First-principles data

r²SCAN with half a core hole run on glassy InGaZnO₄, O atom (neighbours Ga at 1.88 Å (which has 4 O), Zn at 2.06 Å (6 O), Ga at 2.15 Å (5 O), In at 2.18 Å (5 O)), pristine, quenched model 7, 1 eV broadening, energies calibrated against the measured ZnO peak (remark: such values missed their lab check; a learned potential made the glass) finished: onset energy of the oxygen K-edge NEXAFS spectrum at the 0.25 Mb level = 531.97 eV, centroid energy of the O K-edge absorption spectrum between 528 and 548 eV = 539.01 eV, oxygen K-edge absorption peak energy (1st of 5 peaks) = 534.0 eV, photon energy of O K-edge absorption peak 2 of 5 = 536.9 eV, photon energy at the 3rd of 5 O K-edge absorption maxima = 540.0 eV, X-ray absorption peak energy E_p (O K edge, 4th of 5 peaks) = 541.9 eV